| compound | case | theory | remark | result |
|---|---|---|---|---|
| isolated system of one neutral vanadium atom and one neutral tantalum atom | lowest electronic state found, relative to the separated-atom limit | scalar-relativistic LDA | not checked against measurements; lacks spin-orbit coupling, which matters here | interaction potential at an internuclear distance of 1.6 Å -1.971 eV; interaction potential at an internuclear distance of 1.8 Å -4.990 eV; interaction potential at an internuclear distance of 2 Å -5.324 eV |
| isolated system of one neutral tin atom and one neutral tungsten atom | lowest electronic state found, relative to the separated-atom limit | scalar-relativistic LDA | not checked against measurements | interaction potential at an internuclear distance of 0.4 Å 8136.4 eV; interaction potential at an internuclear distance of 0.45 Å 5611.6 eV; interaction potential at an internuclear distance of 0.5 Å 3988.7 eV; interaction potential at an internuclear distance of 0.6 Å 2168.4 eV; interaction potential at an internuclear distance of 0.7 Å 1238.7 eV; interaction potential at an internuclear distance of 0.8 Å 725.7 eV |
| an isolated pair of neutral N and Re atoms | lowest electronic state found, relative to the separate atoms | scalar-relativistic LDA | not checked against measurements | interaction potential at an internuclear distance of 0.5 Å 776.8 eV; interaction potential at an internuclear distance of 0.6 Å 424.9 eV; interaction potential at an internuclear distance of 0.7 Å 236.4 eV |
| an isolated pair of neutral B and Te atoms | lowest electronic state found, relative to the separate atoms | scalar-relativistic Hartree-Fock | not checked against measurements | interaction potential at an internuclear distance of 1.6 Å 0.629 eV; interaction potential at an internuclear distance of 1.8 Å -1.830 eV |
| isolated system of one neutral boron atom and one neutral rubidium atom | lowest electronic state found, relative to the separated-atom limit | scalar-relativistic LDA | not checked against measurements | interaction potential at an internuclear distance of 0.4 Å 806.0 eV; interaction potential at an internuclear distance of 0.45 Å 585.7 eV; interaction potential at an internuclear distance of 0.5 Å 435.7 eV; interaction potential at an internuclear distance of 0.6 Å 257.8 eV; interaction potential at an internuclear distance of 0.7 Å 162.7 eV; interaction potential at an internuclear distance of 0.8 Å 105.1 eV |
| an isolated pair of neutral Kr and Pt atoms | lowest electronic state found, relative to the separate atoms | scalar-relativistic PBE0 | not checked against measurements | interaction potential at an internuclear distance of 0.35 Å 9562.1 eV; interaction potential at an internuclear distance of 0.4 Å 6586.8 eV; interaction potential at an internuclear distance of 0.45 Å 4643.1 eV; interaction potential at an internuclear distance of 0.5 Å 3299.6 eV; interaction potential at an internuclear distance of 0.6 Å 1748.1 eV; interaction potential at an internuclear distance of 0.7 Å 1004.6 eV |
| an isolated pair of neutral Fe and As atoms | lowest electronic state found, relative to the separate atoms | scalar-relativistic ωB97M-V | not checked against measurements | interaction potential at an internuclear distance of 2 Å -0.966 eV |
| an isolated pair of neutral Ge and Ba atoms | lowest electronic state found, relative to the separate atoms | scalar-relativistic MP2 | not checked against measurements | interaction potential at an internuclear distance of 2.6 Å -0.889 eV |
| isolated system of one neutral copper atom and one neutral hafnium atom | lowest electronic state found, relative to the separated-atom limit | scalar-relativistic CCSD(T) | not checked against measurements; lacks spin-orbit coupling, which matters here | interaction potential at an internuclear distance of 1.3 Å 32.24 eV; interaction potential at an internuclear distance of 1.4 Å 19.76 eV; interaction potential at an internuclear distance of 1.5 Å 12.08 eV; interaction potential at an internuclear distance of 1.6 Å 7.284 eV; interaction potential at an internuclear distance of 1.8 Å 2.268 eV; interaction potential at an internuclear distance of 2.2 Å -1.208 eV |
| isolated system of one neutral chlorine atom and one neutral iron atom | lowest electronic state found, relative to the separated-atom limit | scalar-relativistic r²SCAN | not checked against measurements | interaction potential at an internuclear distance of 1.1 Å 38.03 eV; interaction potential at an internuclear distance of 1.2 Å 23.22 eV; interaction potential at an internuclear distance of 1.3 Å 13.47 eV; interaction potential at an internuclear distance of 1.4 Å 6.958 eV; interaction potential at an internuclear distance of 1.5 Å 2.642 eV; interaction potential at an internuclear distance of 1.6 Å -0.155 eV |
| an isolated pair of neutral Ar and Ba atoms | lowest electronic state found, relative to the separate atoms | scalar-relativistic CCSD(T) | not checked against measurements | interaction potential at an internuclear distance of 4 Å 0.051 eV |
| isolated system of one neutral phosphorus atom and one neutral nickel atom | lowest electronic state found, relative to the separated-atom limit | scalar-relativistic ωB97M-V | not checked against measurements | interaction potential at an internuclear distance of 1.8 Å -1.529 eV |